First-principles data

Formula, Space group, Functional, Remark, Mixing enthalpy with respect to R3m InSbSeTe₂ and R3m GaSbSeTe₂ [meV atom⁻¹]
InGaSb2Se2Te4, Pm, r²SCAN+D3(BJ), doubtful: the cell and its end members may not have kept one structure, 14.94